Q: What does SevenNet-l3i5 (machine-learned potential) give for delta-Al3Ni2 (under uniaxial strain of +1.6% in the [0001] direction)?
A: The V/N is 14 Å³/atom.

Task: estimate the PET-OMat-S (machine-learned potential) result for S4SnTi [Pc] (+2.4% (001) biaxial strain, out-of-plane dimension fixed) (remark: doubtful: it relaxed to a cell whose proportions differ from the given one's by over 8%).
Answer: energy difference ΔE with respect to the unstrained lattice 7.957 meV atom⁻¹ and average in-plane stress (tensile positive) 2.349 GPa

Q: What does PBEsol give for CO4Si [C2] (pressurized to 5 GPa)?
A: The cell parameter a is 8.366 Å, the lattice parameter b is 4.908 Å, the c is 6.753 Å, the ρ is 2.495 g cm⁻³, the mean NN distance is 1.405 Å and the shortest O nearest-neighbour distance is 1.208 Å.

Task: estimate the PET-MAD-S 1.6 (machine-learned potential) result for CHfN2Ti2 [Imm2] ([100] axis strained by +1%, remaining dimensions unchanged).
Answer: energy difference ΔE with respect to the unstrained lattice 1.457 meV atom⁻¹ and uniaxial stress (tension positive) 4.402 GPa

Q: What does r2SCAN give for AuPb4Pd [I422] (+2.4% (001) biaxial strain, out-of-plane dimension fixed) (remark: doubtful)?
A: The energy difference ΔE with respect to the unstrained lattice is 11.99 meV atom⁻¹.

Task: estimate the AM05 result for C15 CaPd2 (pressurized to 1.5 GPa).
Answer: density of electronic states g(E) within roughly 0.2 eV on either side of the Fermi level 0.578 states/eV per atom

Task: estimate the PET-OMat-S (machine-learned potential) result for OsTa2V [Fm-3m].
Answer: longitudinal sound velocity vl (polycrystalline) 4.824 km s⁻¹, polycrystalline shear wave velocity 2.440 km s⁻¹ and Debye temperature (elastic) 323.8 K

Q: What does PBEsol give for L10 FePd [P4/mmm] (spins ferromagnetic)?
A: The formation energy from the elements is 0.0 eV/atom.